According to DFT (PBEsol), Mg2SSe (space group P3m1) has a cell volume per atom of 24.3 Å³ per atom.
According to DFT (PBEsol), CaCdBi2S4Br2 (space group C2/m) has a hole conductivity effective mass (directional harmonic mean) of 0.723 m₀, a modulus of rigidity (Hill average) of 18.33 GPa, an E_VRH of 47.61 GPa, a maximum phonon frequency at Γ (simulation cell) of 298.3 cm-1, an excess enthalpy over a mechanical mixture of C2/m CaBiS2Br and C2/m CdBiS2Br of -13.47 meV per atom and a VRH Poisson's ratio of 0.299.